Calculated properties

1. Y$_3$SbSe$_2$ (Immm, no. 71): r2SCAN+D3(BJ) formation energy -1.86 eV per atom
2. NbMo$_3$ (P4/mmm, no. 123): rSCAN (remark: doubtful: it includes the strain energy of another functional's geometry) formation energy -0.09 eV per atom
3. Si$_2$Se$_3$S (P2$_1$, no. 4): MACE-MPA-0+D3(BJ) (machine-learned potential) formation energy -0.51 eV per atom
4. La$_3$Si$_2$N$_3$O$_4$ (I$\bar{4}$m2, no. 119): HSE06 formation energy -2.28 eV per atom
5. WTa$_2$V$_3$C$_3$ (P3m1, no. 156): r2SCAN+SOC formation energy -0.53 eV per atom
6. Mg$_3$HgTe$_4$ (R3m, no. 160): MACE-MPA-0 (machine-learned potential) formation energy -0.72 eV per atom
7. LuIn$_3$GaN$_5$ (R3m, no. 160): PBEsol formation energy -0.38 eV per atom
8. LaH$_2$Br (R$\bar{3}$m, no. 166): SCAN+rVV10 formation energy -1.36 eV per atom
9. In5P4As (Imm2): revTPSS (remark: doubtful: it includes the strain energy of another functional's geometry) formation energy -0.16 eV per atom
10. Heusler VNi$_2$Al: SCAN+rVV10 formation energy -0.47 eV per atom
11. ZrTa$_5$Pt$_2$ (P$\bar{4}$m2, no. 115): LAK formation energy -0.48 eV per atom
12. Ba6ZrTe3Se5 (Fmm2): r2SCAN formation energy -2.06 eV per atom
13. OsGaCl$_6$ (R$\bar{3}$m, no. 166): PBEsol (remark: not the ground state) formation energy -0.71 eV per atom
14. HfSi$_2$ (P6$_2$22, no. 180): rVV10 formation energy -0.35 eV per atom
15. ZrTaMo$_2$Ge$_2$ (P4mm, no. 99): WC (remark: doubtful: it includes the strain energy of another functional's geometry) formation energy -0.35 eV per atom
16. Hg5S2Se3 (R3m): BLYP+D3 formation energy -0.38 eV per atom
17. InYAl4 (P-3m1): HSE06 (remark: doubtful: it includes the strain energy of another functional's geometry) formation energy -0.24 eV per atom
18. La$_6$P$_2$SeS$_3$ (C2, no. 5): PET-OMAD-S (machine-learned potential) formation energy -1.88 eV per atom
19. Ti$_3$In (I4/mmm, no. 139): vdW-DF3-opt1 formation energy -0.15 eV per atom
20. RuAsSe (P21/c): PBEsol formation energy -0.46 eV per atom
21. PbRe$_2$O$_6$ (P$\bar{3}$1m, no. 162): PBEsol (remark: doubtful) formation energy -1.39 eV per atom
22. Zr$_2$Mo$_3$Ir (R$\bar{3}$m, no. 166): r2SCAN+rVV10 formation energy -0.34 eV per atom
23. Bi$_4$Se$_3$O$_4$ (Amm2, no. 38): r2SCAN formation energy -0.90 eV per atom
24. Co$_2$SbAsO$_2$ (P2$_1$, no. 4): PBEsol formation energy -0.61 eV per atom